First-principles data

AgGa₂NaS₂Te₂ (C2, no. 5) / DFT-HSE06 / lowest optical phonon at the zone centre (negative if imaginary): 31.56 cm⁻¹
Fe₂TaZr (P4/mmm, no. 123) / DFT-PBEsol / lowest optical phonon at the zone centre (negative if imaginary): 96.89 cm⁻¹
AgAuInPd (I4̄m2, no. 119), -3.6% isotropic strain within the (100) plane / SevenNet-0 (machine-learned potential) / lowest optical phonon at the zone centre (negative if imaginary): 66.89 cm⁻¹
Zn2GaAl (C2/m), at 8 GPa / DFT-HSE06 / lowest optical phonon at the zone centre (negative if imaginary): 86.44 cm⁻¹
AlRu₂Si (Fm3̄m, no. 225), [110] axis strained uniaxially by +1% / DFT-HSE06 / lowest optical phonon at the zone centre (negative if imaginary): 211.1 cm⁻¹
Br₃Mg₃P (Pm3̄m, no. 221) / DFT-r2SCAN / lowest optical phonon at the zone centre (negative if imaginary): 65.47 cm⁻¹ / mean electronic relative permittivity: 4.806 / long-wavelength refractive index (mean over directions): 2.192 / birefringence (extraordinary less ordinary index): 0.000
HgTe (P3221) / PET-OMAD-S (machine-learned potential) / lowest optical phonon at the zone centre (negative if imaginary): 17.03 cm⁻¹
AlCu₄Sc (F4̄3m, no. 216) / HSE12s / lowest optical phonon at the zone centre (negative if imaginary): 86.67 cm⁻¹
MnV₃Zr₂ (R3̄m, no. 166) / PET-OMat-S (machine-learned potential) / lowest optical phonon at the zone centre (negative if imaginary): 139.2 cm⁻¹
As2Se3 (Pnma), on the lattice of As2S3 / PET-OMat-S+D3(BJ) (machine-learned potential) / lowest optical phonon at the zone centre (negative if imaginary): 17.02 cm⁻¹
C₃Cr₄NTi₄ (I4mm, no. 107) / DFT-r2SCAN / lowest optical phonon at the zone centre (negative if imaginary): 191.9 cm⁻¹
Al₂Co₃Ge (Cmmm, no. 65), cell parameters taken from Co₃Ga₂Ge / PET-OMat-S (machine-learned potential) / lowest optical phonon at the zone centre (negative if imaginary): 124.5 cm⁻¹